Computed values

| compound | symmetry | case | theory | remark | result |
|---|---|---|---|---|---|
| CdCsO4RbZr | I-4, #82 | - | DFT-r2SCAN | - | static dielectric constant 11 |
| Ta5Fe | P4/mmm | +1.2% biaxial strain in the (100) plane | DFT-r2SCAN | - | volume 17 Å³/atom |
| Mo2P3 | P-6m2, #187 | (0001) plane strained biaxially by +1.5% | DFT-r2SCAN | - | lowest optical phonon at the zone centre (negative if imaginary) 143.7 cm⁻¹ |
| AlV3W2 | P4/mmm, #123 | - | DFT-PBEsol | without LO-TO splitting | highest zone-center phonon 354 cm-1 |
| Lu2NbO8V | I-4, #82 | - | DFT-r2SCAN | doubtful | hole mass (harmonic mean over directions) 2.700 m_e |
| B2CLaPd2 | I4/mmm, #139 | - | DFT-PBEsol | - | formation energy -0.6 eV/atom |
| AuBa2IO2 | R-3m, #166 | - | PBEsol+U | - | volume 28 Å³/atom |
| CuIrZr | Cmcm, #63 | - | HSEsol+SOC | - | volume 16 Å³/atom |